A Be_In center in bixbyite indium sesquioxide (charge 0, spin 1/2, on the In site with 6 O at a mean 2.19 Å, about C1 symmetry, nucleus: In with 6 O at 2.13 to 2.28 Å, 4.75 Å from the atom with the most spin) was studied in PBEsol on HSE06 geometries (remark: a lower, rearranged state exists; the isotropic part lacks core polarization), where its indium-115 isotropic HFC constant equals -62.4 MHz and its axial hyperfine parameter b for indium-115 (with A∥ = a + 2b) equals 3.16 MHz.